DFT results

formula & space group & system & functional & remark & result \\
\hline
ScPdNi4 intermetallic & F-43m & +1.5% uniaxial strain along [110] & PBEsol & - & min. optical phonon freq. at Γ (imag. as negative) 120.1 cm-1 \\
AgHg2BSe4 & I-4 & -0.8% biaxial strain in the (001) plane & MACE-MPA-0 (machine-learned potential) & without LO-TO splitting & highest phonon wavenumber at q = 0 (without LO–TO splitting) 486 cm-1 \\
Zn2Cd2SSe3 & Amm2 & - & r²SCAN+SOC & - & average volume per atom 24.8 Å³ per atom \\
MoLaNAs & P4/nmm & - & r2SCAN & - & ΔEf -0.79 eV/atom \\